First-principles data

At the LAK on r2SCAN geometries level, an O atom (bonded to 3 In and 1 Zn; 2.56 Å from the defect) at an O vacancy (charge 0; the missing O was bonded to 2 In and 2 Zn; nearest metals In at 1.4 Å, Zn at 1.8 Å, In at 2.4 Å, Zn at 2.8 Å and In at 3.8 Å) in non-crystalline InGaZnO4 (remark: such values missed their lab check; a learned potential made the glass) shows an oxygen-17 quadrupolar coupling C_Q of 2.04 MHz.